{"formula": "fluorinated wurtzite ZnO(0001), with 5.6 bridging F per nm²", "case": "recoil ejection of F from the surface, kick along the outward normal to the F atom, which has 3 F-Zn bonds to the surface and lies 0.01 Å below the highest atom, 1.08 nm² cell at 0 K, one trajectory after a recoil of 5.553 eV", "xc": "r²SCAN molecular dynamics", "remark": "the fragment may still share charge with the slab where its flight was stopped", "kinetic energy of F along the surface normal at t = 7.32 fs [eV]": 4.87, "kinetic energy of F along the surface normal at t = 15.45 fs [eV]": 3.66, "kinetic energy of F along the surface normal at t = 23.26 fs [eV]": 2.75, "kinetic energy of F along the surface normal at t = 34.26 fs [eV]": 1.97, "kinetic energy of F along the surface normal at t = 46.98 fs [eV]": 1.55}